Calculated properties

PBEsol gives ScAuGe (space group P63mc) (uniaxial strain ∥ [11-20]: +0.5%) a mean transverse strain of -0.176 %.

r2SCAN gives Ga3AlP2As2 (space group P3m1) (uniaxial strain ∥ [1-100]: +1.6%) a mean transverse strain of -0.336 %.

r²SCAN+D3(BJ) predicts that Sn3S2Se4 (space group P3m1) (uniaxial strain ∥ [0001]: +1%) has a mean transverse strain of -0.073 %.

HSE06 predicts that Cd3HgTe4 (space group R3m) (uniaxial strain ∥ [1-100]: +1.5%) has a mean transverse strain of -0.480 %.

PBEsol predicts that YScAlN3 (space group P3m1) (uniaxial strain ∥ [0001]: +1%) has a mean transverse strain of -0.187 %.

r2SCAN predicts that CuAu-I-type MnPd (uniaxial strain ∥ [110]: -0.75%) has a mean transverse strain of 0.216 %.

r2SCAN gives ScTaO4 (space group I-4m2) (-1.5% uniaxial strain along [001]) a mean transverse strain of 0.372 %.

r2SCAN gives InAl2N3 (space group P3m1) (uniaxial strain ∥ [0001]: +1.5%) a mean transverse strain of -0.288 %.

r2SCAN predicts that CoNi2Ga (space group P4/mmm) (uniaxial strain ∥ [001]: -1%) has a mean transverse strain of 0.405 %.

HSE06 predicts that SrAg2S2 (space group I41/amd) (uniaxial strain ∥ [110]: -2%) has a mean transverse strain of 0.580 %.

r2SCAN predicts that In4NPAs2 (space group R3m) (uniaxial strain ∥ [1-100]: +2%) has a mean transverse strain of -0.623 %.

HSE06 gives Sr2AsI (space group R-3m) (+3% uniaxial strain along [1-100]) a mean transverse strain of -0.710 %.

r2SCAN predicts that LaPtGe3 (space group I4mm) (+1.5% uniaxial strain along [001]) has a mean transverse strain of -0.443 %.

r²SCAN+D3(BJ) predicts that CdI2-type SnSe2 (uniaxial strain ∥ [1-100]: +2.25%) has a mean transverse strain of -0.636 %.

r2SCAN predicts that Mg5Se2Te3 (space group I-4m2) (uniaxial strain ∥ [001]: +1.6%) has a mean transverse strain of -0.626 %.

r²SCAN+D3(BJ) predicts that ZrTiSnS6 (space group P3m1) (uniaxial strain ∥ [11-20]: -2%) has a mean transverse strain of 0.410 %.

r2SCAN predicts that GaAl2PAs2 (space group I-4m2) (+1% uniaxial strain along [001]) has a mean transverse strain of -0.310 %.

r2SCAN gives Al5As4Sb (space group I-4m2) (uniaxial strain ∥ [001]: -1%) a mean transverse strain of 0.328 %.

HSE06+D3 predicts that 1T-HfSe2 (space group P-3m1) (+0.8% uniaxial strain along [1-100]) has a mean transverse strain of -0.122 %.

r2SCAN gives Rh2In3 (space group P-3m1) (uniaxial strain ∥ [0001]: -0.8%) a mean transverse strain of 0.226 %.

PBEsol predicts that Ti2Pt2NiCuAl2 (space group P-4m2) (uniaxial strain ∥ [001]: -2%) has a mean transverse strain of 0.959 %.

r2SCAN predicts that rutile VO2 (space group P42/mnm) (uniaxial strain ∥ [110]: +2%) has a mean transverse strain of -0.260 %.

r2SCAN gives InAl4PAs4 (space group R3m) (uniaxial strain ∥ [0001]: +0.75%) a mean transverse strain of -0.152 %.

HSE06 predicts that MgCdTe2 (space group R3m) (-2% uniaxial strain along [0001]) has a mean transverse strain of 0.569 %.

r2SCAN predicts that Ag2CuSiTe4 (space group I-42m) (uniaxial strain ∥ [001]: +3%) has a mean transverse strain of -1.276 %.

r²SCAN+D3(BJ) gives ZrSHCl (space group R3m) (-1.2% uniaxial strain along [1-100]) a mean transverse strain of 0.248 %.

r2SCAN gives SnGe6C (space group P3m1) (+2.25% uniaxial strain along [0001]) a mean transverse strain of -0.360 %.

r2SCAN predicts that CdAl4P4Te (space group R3m) (-2% uniaxial strain along [11-20]) has a mean transverse strain of 0.491 %.

r2SCAN predicts that BeHgZn2S4 (space group R3m) (uniaxial strain ∥ [1-100]: -0.75%) has a mean transverse strain of 0.221 %.

r2SCAN predicts that Rh5Ni (space group P4/mmm) (uniaxial strain ∥ [001]: +1%) has a mean transverse strain of -0.327 %.

r2SCAN gives TiAuIn2 (space group P4/mmm) (-1.2% uniaxial strain along [001]) a mean transverse strain of 0.427 %.

r2SCAN gives Hf2GaN (space group P63/mmc) (uniaxial strain ∥ [1-100]: +1.5%) a mean transverse strain of -0.364 %.